crystal & symmetry & system & theory & result \\
\hline
Cd5 S1 Se1 Te3 & No. 160 & - & DFT-r2SCAN & volume per atom 31.9 A^3/atom \\
IrIn2 & Fddd & -3% biaxial strain in the (001) plane & DFT-r2SCAN & electronic density of states near the Fermi level (within about 0.4 eV) 0.470 states/eV per atom; strain energy E$_{s}$ 26.42 meV atom⁻¹; mean biaxial stress (tension positive) -7.426 GPa \\
Mg2 Se1 Te3 Zn2 & No. 156 & - & SevenNet-0+D3(BJ) (machine-learned potential) & lowest optical-branch frequency at the BZ center (negative for an imaginary mode) 27.40 cm^-1 \\
C$_{3}$H$_{9}$ISn & No. 11 & - & HSE06+D3(BJ) & volume per atom 13.3 A^3/atom \\